DFT results

compound  symmetry  system  functional  remark  result
GaN  -  S–Li defect pair (S_N–Li_Ga), net spin moment: 2 μB for charge +1, 1 μB for charge 0  HSE  from an extrapolated curve; such values missed their lab check  ΔE_rel at q = +1, initial geometry q = 0 0.56 eV; Huang–Rhys factor S for relaxation in charge state +1 from the geometry of charge state 0 14
α-quartz SiO2  P3221, #154  interstitial B atom (B_i), net magnetization 0 μB (q = +1), 1 μB (q = 0), metastable geometry for q = 0  r²SCAN  one charge is never the lowest (negative U); from an extrapolated curve; such values missed their lab check  ΔE_rel at q = 0, initial geometry q = +1 1.66 eV; Huang–Rhys factor S for relaxation in charge state 0 from the geometry of charge state +1 63
alpha-Al2O3  R-3c  Ni on Al's site, net spin 0 μB at charge +1 and 1 μB at charge 0  HSE  such values missed their lab check  ΔE_rel at q = +1, initial geometry q = 0 1.13 eV; Huang–Rhys factor S for relaxation in charge state +1 from the geometry of charge state 0 15; effective phonon energy ħΩ in charge state +1, along the +1/0 configuration coordinate 67 meV; ΔE_rel at q = 0, initial geometry q = +1 1.22 eV; Huang–Rhys factor S for relaxation in charge state 0 from the geometry of charge state +1 16; effective phonon energy ħΩ in charge state 0, along the +1/0 configuration coordinate 68 meV
C  Fd-3m  Be on C's site next to a vacancy of C, net spin 1 μB at charge -1 and 2 μB at charge -2  HSE  such values missed their lab check  ΔE_rel at q = -1, initial geometry q = -2 0.08 eV; Huang–Rhys factor S for relaxation in charge state -1 from the geometry of charge state -2 1.5; effective phonon energy ħΩ in charge state -1, along the -1/-2 configuration coordinate 55 meV; ΔE_rel at q = -2, initial geometry q = -1 0.13 eV; Huang–Rhys factor S for relaxation in charge state -2 from the geometry of charge state -1 2.1; effective phonon energy ħΩ in charge state -2, along the -1/-2 configuration coordinate 64 meV
Ge  -  C–Bi defect pair (C_Ge–Bi_Ge), net spin moment: 1 μB for charge 0, 0 μB for charge -1  DD-r2SCAN  such values missed their lab check  ΔE_rel at q = 0, initial geometry q = -1 0.13 eV; Huang–Rhys factor S for relaxation in charge state 0 from the geometry of charge state -1 7.0; effective phonon energy ħΩ in charge state 0, along the 0/-1 configuration coordinate 18 meV; effective phonon energy ħΩ in charge state -1, along the 0/-1 configuration coordinate 16 meV; free-to-bound emission linewidth at 0 K (hole capture in charge state -1) 0.12 eV
3C-SiC  F-43m, #216  substitutional Zn on the Si site (Zn_Si), net spin moment: 2 μB for charge 0, 1 μB for charge -1  DD-r2SCAN  such values missed their lab check  ΔE_rel at q = 0, initial geometry q = -1 0.32 eV; Huang–Rhys factor S for relaxation in charge state 0 from the geometry of charge state -1 6.6; effective phonon energy ħΩ in charge state 0, along the 0/-1 configuration coordinate 40 meV; ΔE_rel at q = -1, initial geometry q = 0 0.34 eV; Huang–Rhys factor S for relaxation in charge state -1 from the geometry of charge state 0 6.8; effective phonon energy ħΩ in charge state -1, along the 0/-1 configuration coordinate 43 meV
cubic Sc2O3  Ia-3, #206  vacancy on the Sc sublattice (V_Sc), Sc site, CN = 6 (O), d_avg = 2.12 Å, M = 0 μB (q = -1), 1 μB (q = -2), metastable at q = -2  HSE  one charge is never the lowest (negative U); a lower electronic state was found; such values missed their lab check  ΔE_rel at q = -1, initial geometry q = -2 2.57 eV; ΔE_rel at q = -2, initial geometry q = -1 3.95 eV
InAs  -  substitutional Sr on the In site (Sr_In)  DD-RSH-CAM  unreliable, as a larger cell changes the relaxation energy greatly; this method missed its lab check on levels  Franck–Condon relaxation energy on hole trapping by the -1 charge state 0.26 eV
tetragonal GeO2  -  substitutional Zn on the Ge site (Zn_Ge), net spin moment: 1 μB for charge -1, 0 μB for charge -2  HISS  such values missed their lab check  ΔE_rel at q = -1, initial geometry q = -2 0.77 eV; Huang–Rhys factor S for relaxation in charge state -1 from the geometry of charge state -2 11; effective phonon energy ħΩ in charge state -1, along the -1/-2 configuration coordinate 62 meV; ΔE_rel at q = -2, initial geometry q = -1 0.83 eV; Huang–Rhys factor S for relaxation in charge state -2 from the geometry of charge state -1 11; effective phonon energy ħΩ in charge state -2, along the -1/-2 configuration coordinate 66 meV
β-Si3N4  -  vacancy–Hf defect pair (V_N–Hf_Si), on N bonded to 3 Si at 1.73 Å on average, magnetization 1 μB per cell at charge +2 and 0 μB per cell at charge +1  DD-r2SCAN  one charge is never the lowest (negative U); from an extrapolated curve; such values missed their lab check  ΔE_rel at q = +2, initial geometry q = +1 1.37 eV
monoclinic HfO2  P21/c  Mg on Hf's site next to a vacancy of O, on the O site with 3 Hf neighbours at a mean 2.08 Å, net spin 0 μB at charge +2 and 1 μB at charge +1  DD-r2SCAN  one charge is never the lowest (negative U); such values missed their lab check  ΔE_rel at q = +1, initial geometry q = +2 4.26 eV
monoclinic ZrO2  P21/c  Cl on O's site, on the O site with 3 Zr neighbours at a mean 2.09 Å, net spin 0 μB at charge +1 and 1 μB at charge 0  DD-r2SCAN  such values missed their lab check  ΔE_rel at q = +1, initial geometry q = 0 0.95 eV; Huang–Rhys factor S for relaxation in charge state +1 from the geometry of charge state 0 19; effective phonon energy ħΩ in charge state +1, along the +1/0 configuration coordinate 42 meV; effective phonon energy ħΩ in charge state 0, along the +1/0 configuration coordinate 38 meV